DFT results

- amorphous Si0.344C0.656:H (36 at.% H, mass density 2.080 g cm⁻³): r2SCAN (remark: a learned potential made the glass) static dielectric constant 6.325
- amorphous Si54Al46 oxynitride with 49% N: r2SCAN (remark: a learned potential made the glass) static dielectric constant 8.605
- amorphous La-Hf-O-N (cation ratio La:Hf = 60:40, N/(N+O) = 0.07): r2SCAN (remark: a learned potential made the glass) static dielectric constant 23.837
- amorphous In-Zn-Sn-O (cation ratio In:Zn:Sn = 42:33:25): r2SCAN (remark: a learned potential made the glass) static dielectric constant 16.199
- amorphous InMgGaWOx (In:Mg:Ga:W = 61:24:8:7): r2SCAN (remark: a learned potential made the glass) static dielectric constant 16.503
- amorphous tantalum niobium oxide (Ta0.58Nb0.42O2.5): r2SCAN (remark: a learned potential made the glass) static dielectric constant 19.426
- amorphous In-Sn-Ga-O (cation ratio In:Sn:Ga = 58:27:15): r2SCAN (remark: a learned potential made the glass) static dielectric constant 15.805
- amorphous TiLaSiOx (Ti:La:Si = 61:31:8): r2SCAN (remark: a learned potential made the glass) static dielectric constant 21.908
- amorphous aluminum lanthanum oxide (Al0.7La0.3O1.5): r2SCAN (remark: a learned potential made the glass) static dielectric constant 14.174
- amorphous InSiGaOx (In:Si:Ga = 65:23:12): r2SCAN (remark: a learned potential made the glass) static dielectric constant 12.559
- amorphous In70Hf30 oxide: r2SCAN (remark: a learned potential made the glass) static dielectric constant 17.521
- amorphous Ge–Te–Se (26 at.% Ge, 9 at.% Te and 65 at.% Se): r2SCAN (remark: a learned potential made the glass) static dielectric constant 9.866